First-principles data

## orthorhombic Cs2Pu2F7 (Cmmm, #65)
DFT-r2SCAN results
average volume per atom: 21 Å3/atom

## CuAuZn5 (Imma)
DFT-r2SCAN results
average volume per atom: 15 Å3/atom

## trigonal Na3H2F (P-3m1, #164)
DFT-r2SCAN results
average volume per atom: 13 Å3/atom

## Mg2Pd2Si3 (C2/m)
DFT-r2SCAN results
average volume per atom: 16 Å3/atom